MACE-MPA-0 (machine-learned potential) run on chalcopyrite AgAlSe₂, Sb atom occupying a Se lattice site (Sb_Se), substitution level 1/16 finished: substitutional energy = 1.7 eV
r2SCAN-L run on Mg₂NiO₄ in Imma, No. 74, Cu atom occupying a Ni lattice site (Cu_Ni), substitution level 1/4 (remark: doubtful: it includes the strain energy of another functional's geometry) finished: substitutional energy = 1.7 eV
PET-OMat-S (machine-learned potential) run on V3Ag2 in I4/mmm, Ti substituting for V (8-fold site), 1 in 15 finished: substitutional energy = 0.3 eV
LDA run on Zr₂TiSnTe₈ in P2/m, No. 10, I atom occupying a Te lattice site (I_Te) (next to 1 Sn, 1 Ti and 1 Zr), substitution level 1/16 (remark: doubtful: it includes the strain energy of another functional's geometry) finished: substitutional energy = -1.0 eV
PET-OMat-S (machine-learned potential) run on A15 V₃Pd, Si atom occupying a vanadium lattice site (Si_V), substitution level 1/24 finished: substitutional energy = -0.7 eV
r2SCAN+SOC run on Pt₃Bi₂Se₂ in I2₁3, No. 199, Sn atom occupying a Pt lattice site (Sn_Pt), substitution level 1/12 (remark: doubtful: it includes the strain energy of another functional's geometry) finished: substitutional energy = 1.2 eV
PBEsol run on RuAl₂ in I4/mmm, No. 139, Re atom occupying an Al lattice site (Re_Al), substitution level 1/18 finished: substitutional energy = 2.1 eV
PBEsol run on TaNbV2O6 in R3, W substituting for V (site 1 of 2), 1 in 8 finished: substitutional energy = 2.2 eV
SevenNet-0 (machine-learned potential) run on Zn₂BiSbO₆ in R3̄, No. 148, F atom occupying an O lattice site (F_O), substitution level 1/18 finished: substitutional energy = -0.5 eV
HSE06 run on In₃Ga₃As₅Sb in Pmm2, No. 25, Bi atom occupying a Sb lattice site (Bi_Sb), substitution level 1/4 (remark: doubtful: it includes the strain energy of another functional's geometry) finished: substitutional energy = 0.6 eV
PBEsol run on chalcopyrite AgGaTe₂, In atom occupying an Ag lattice site (In_Ag), substitution level 1/8 finished: substitutional energy = 1.1 eV
N12 run on Ta5GaSi2 in Fmmm, Zn substituting for Ga, 1 in 4 (remark: doubtful: it includes the strain energy of another functional's geometry) finished: substitutional energy = 1.1 eV